Computed values

formula, space group, system, functional, remark, result
Pb3HgTe4, R-3m, -, GGA-PBEsol, doubtful: the cell is unstable against strain in DFT, elastic stiffness coefficient c11 54.58 GPa; elastic stiffness coefficient c12 47.87 GPa; elastic stiffness coefficient c13 39.46 GPa; elastic stiffness coefficient c33 61.59 GPa; elastic stiffness coefficient c44 -8.06 GPa
Ba2IrZnSe6, Fm-3m, -, SOGGA11, -, average DOS within approximately ±0.2 eV of the Fermi level 1.438 states/eV per atom
Ti3Fe3CN5, P3m1, on the lattice of Ti3Al3CN5, OFR2, -, magnetization M 0.54 μ_B/atom
Ni7Au2, P-62m, -, SCAN+rVV10, -, magnetization M 0.58 μ_B/atom
LaAu2Zn2, I4/mmm, -, GGA-PBEsol, without LO-TO splitting, highest Γ-point phonon frequency 164 cm⁻¹
Mg4PbSiO8, P3m1, -, r2SCAN meta-GGA, -, formation energy per atom -2.50 eV atom⁻¹
Ti2MnFe, Pm-3m, -, GGA-PBEsol, -, Debye temperature (elastic) 513.6 K
VFe2C, Pna2_1, -0.75% uniaxial strain along [100], GGA-PBEsol, -, unit cell dimension a 4.974 Å; length of lattice vector b 4.474 Å; unit cell dimension c 6.642 Å; density ρ 7.849 g/cm3; mean distance to the closest neighbouring atom 1.974 Å; smallest first-neighbour distance of carbon 1.923 Å